{"formula": "hydroxylated α-Al2O3(0001), with 15.3 bridging OH per nm²", "case": "reaction O-H* + SiHMe3 → O-SiMe3* + H2 (first ligand exchange), 1.37 nm² cell", "xc": "r2SCAN+rVV10", "H···H distance at the TS (bond formation) [Å]": 1.12, "saddle-point distance R(Si···O) of the bond formed in the reaction [Å]": 1.76, "TS bond length of the scissile O-H bond [Å]": 1.13, "TS bond length of the scissile Si-H bond [Å]": 2.27, "lower bound on the magnitude of the unstable-mode frequency at the transition state [cm^-1]": 366}
{"formula": "hydroxylated α-cristobalite SiO₂(101) with 4.9 single silanols per nm²", "case": "reaction O-Sb(NMe2)2* + H → O-Sb(NMe2)(NMeCH2)* + H2 (hydrogen abstraction by a radical; following O-H* + Sb(NMe2)3 → O-Sb(NMe2)2* + HNMe2; the grafted Sb is bonded to one O of the surface), 1.63 nm² cell", "xc": "r2SCAN+rVV10", "transition-state interatomic distance of the H–H bond made in the reaction [Å]": 1.12, "TS bond length of the C–H bond that is cleaved [Å]": 1.23, "νi(TS), lower bound [cm^-1]": 766}